Simulation summary

TaNbC2 (space group P4/mmm) (1 + 1 superlattice) was studied in DFT (PBEsol), where its volume equals 11.0 Å³ per atom.